- monoclinic C2H4O2SSe (space group Pc, No. 7), at 3 GPa: r2SCAN+D3(BJ) lowest zone-centre optic mode frequency (negative when imaginary) 42.88 1/cm
- ScAg2SbS4 (space group P2/m): r2SCAN volume 20 Å³/atom
- C3H7NO2 (space group P-1), at 1 GPa: rVV10 (remark: doubtful: it relaxed to a cell whose proportions differ from the given one's by over 8%) directional harmonic mean hole mass ⟨1/mh*⟩⁻¹ 6.043 m₀
- trigonal B3N2P2Sb (space group P3m1, No. 156): PBEsol ΔHf -0.1 eV atom⁻¹